Simulation summary

When the band of the bend of OH bonded to Ru and Si (mixed with the Si-O stretch of O bonded to Ru and Si; one mode per cell) at the reacting site after the step O-Ru(EtCp)* + N2H4 → O-Ru(NHNH2)* + EtCpH (earlier: Ru(EtCp)(dmpd) binds at O-H and loses dmpd as Hdmpd; dmpd = 2,4-dimethylpentadienyl) on α-cristobalite SiO$_{2}$(101) surface with 4.9 single silanol groups per nm² (1.6 nm² per periodic cell) is calculated with r2SCAN+rVV10 (remark: the product may have lower forms), the contrib. of named motion to band is 51 %.